Computed values

PBEsol predicts that the point defect $\mathrm{Si_{Sb}}$ in U$_3$Pd$_3$Sb$_4$ [I$\bar{4}$3d] (12.5% Si substitution) has a total spin moment per cell of 11 μB and a maximum site-projected spin moment of 1.827 μB.

PBEsol predicts that the point defect $\mathrm{Au_{Al}}$ in chalcopyrite CuAlS$_2$ (sublattice concentration 1/8) (remark: doubtful: the moment doesn't fit the electron count, so bands are partly filled on this k-mesh) has a total spin moment per cell of 0.554 μB and a maximum site-projected spin moment of 0.048 μB.